DFT results

[r2SCAN] As2F18Na3Sb in No. 147: density = 3.35 g/cm³, energy above the convex hull of competing phases = 0 meV per atom, E_coh = 3.77 eV atom⁻¹
[r²SCAN+D4] C2HfN4 in No. 12: static k value = 14.7
[r2SCAN] Bi3Sr in No. 221: fraction of incident solar radiation absorbed by a flat surface = 23 %, negative of the ratio of the real to the imaginary part of the permittivity at 532 nm = 1.08, reflectivity R(λ = 532 nm) = 73 %, visible light transmission (VLT) at 10 nm film thickness = 24 %, polarization-dependent reflectance difference (532 nm) = 0 points
[r2SCAN] NaCl-type SeZr: density = 6.89 g/cm³, E_coh = 5.27 eV atom⁻¹, total density of states (TDOS) at EF = 0.77 per eV per atom
[HSE06] Cl6Hg3Se2Zr in No. 14: calculated band-gap energy = 3.82 eV
[linear response in PBEsol] Mo2Ta2Ti3Zn in No. 123: electron-phonon coupling constant λ = 0.98
[r2SCAN] BeBr4Mg in No. 12: high-frequency dielectric constant = 3.20
[r²SCAN+rVV10] H5La2 in No. 166: cell volume per atom = 13.4 A^3/atom
[r2SCAN] LiBiO2 in C2/c: density = 6.93 g/cm³, energy above the convex hull of competing phases = 5 meV per atom, E_coh = 3.98 eV atom⁻¹
[r²SCAN+rVV10] BaGeI4Pb in No. 10: density = 4.71 g/cm³, energy above the convex hull of competing phases = 315 meV per atom, E_coh = 3.07 eV atom⁻¹, total density of states (TDOS) at EF = 0.07 per eV per atom
[r2SCAN] ThPd5 in Cmmm: magnetic moment per atom = 0.00 μB/atom
[r²SCAN+rVV10] 1T-Te2Zr in No. 164: fraction of incident solar radiation absorbed by a flat surface = 57 %, negative of the ratio of the real to the imaginary part of the permittivity at 633 nm = 0.25, reflectivity R(λ = 633 nm) = 49 %